Calculated properties

HSE predicts that a Ge dangling bond with three Ge back-bonds in the near-interface region of Ge(001) covered by HfO2 (0.7 Å into the Ge from interface 2, the lower (001) face of Ge against HfO2, total charge 0, reaction: Ge• + H2 → Ge-H + H) (remark: one path at one site in one model; an end point may not be fully relaxed; may include a change elsewhere in the stack; not checked against measurements) has a reaction energy for infinitely separated reactants and products of 1.42 eV.

r2SCAN+rVV10 predicts that a Ge dangling bond with three Ge back-bonds in the near-interface region of Ge(001) covered by GeO2 (1.5 Å into the Ge from interface 2, total charge 0, reaction: Ge• + HF → Ge-F + H) (remark: one path at one site in one model; not checked against measurements) has a reaction energy for infinitely separated reactants and products of 1.20 eV.

LC-ωPBE gives silicon dangling bond with two Si neighbors and one O neighbor, near the interface between Si(001) and HfO2 (0.4 Å into the Si from interface 1, the upper (001) face of Si against HfO2, total charge 0, reaction: Si• + HCl → Si-Cl + H) (remark: one path at one site in one model; an end point may not be fully relaxed; not checked against measurements) a reaction energy for infinitely separated reactants and products of 0.56 eV.

LC-ωPBE predicts that an N dangling bond (backed by two Si) near the interface of nitrided SiO2 on Si(001) (1.9 Å into the amorphous SiO2 from interface 2, total charge 0, reaction: N• + H2 → N-H + H) (remark: one path at one site in one model; not checked against measurements) has a reaction energy for infinitely separated reactants and products of -0.72 eV.

r2SCAN+rVV10 gives a Si dangling bond (backed by three Si) near the interface of HfSiO4 on Si(001) (0.5 Å into the Si from interface 2, the lower (001) face of Si against HfSiO4, total charge 0, reaction: Si• + H2 → Si-H + H) (remark: one path at one site in one model; an end point may not be fully relaxed; the same calculation in HSE06 missed its lab check) a reaction energy for infinitely separated reactants and products of 1.17 eV.

HISS gives a Ga dangling bond (two As and one O neighbours) near the interface of Al2O3 on Ga-terminated GaAs(001) (0.8 Å into the GaAs from interface 1, the upper cation-terminated (001) face of GaAs against Al2O3, total charge 0, reaction: Ga• + H2 → Ga-H + H) (remark: one path at one site in one model; not checked against measurements) a reaction energy for infinitely separated reactants and products of 1.29 eV.

r2SCAN+rVV10 predicts that a Ga dangling bond back-bonded to three N atoms near the interface of Si3N4 on the polar faces of GaN (0.6 Å into the GaN from interface 1, the Ga face, (0001), of GaN against Si3N4, total charge 0, reaction: Ga• + H2 → Ga-H + H) (remark: one path at one site in one model; not checked against measurements) has a reaction energy for infinitely separated reactants and products of 1.27 eV.

HISS gives a threefold-coordinated Si with a dangling bond and three Si neighbours near the interface of SiO2 with Si0.75Ge0.25(001) pseudomorphically strained to Si (0.8 Å into the Si0.75Ge0.25 from interface 2, total charge 0, reaction: Si• + H2 → Si-H + H) (remark: one path at one site in one model; an end point may not be fully relaxed; the same calculation in HSE06 missed its lab check) a reaction energy for infinitely separated reactants and products of 1.10 eV.

LC-ωPBE predicts that a Si• dangling bond, back-bonded to O, O and Ge, near the SiO2/Ge(001) interface (1.1 Å into the amorphous SiO2 from interface 2, total charge 0, reaction: Si• + HF → Si-F + H) (remark: one path at one site in one model; not checked against measurements) has a reaction energy for infinitely separated reactants and products of -0.69 eV.

HISS predicts that a Si dangling bond (backed by three Si, a centre of the Pb family) near the interface of Si4O5N2/Si(001) interface (0.9 Å into the Si from interface 1, total charge 0, reaction: Si• + H2 → Si-H + H) (remark: one path at one site in one model; the same calculation in HSE06 missed its lab check) has a reaction energy for infinitely separated reactants and products of 1.30 eV.

r²SCAN gives an N dangling bond (backed by two Si) near the interface of Si3N4 on the polar faces of Al0.25Ga0.75N (1.8 Å into the amorphous Si3N4 from interface 2, the N face, (000-1), of Al0.25Ga0.75N against Si3N4, total charge 0, reaction: N• + H2 → N-H + H) (remark: one path at one site in one model; not checked against measurements) a reaction energy for infinitely separated reactants and products of 0.01 eV.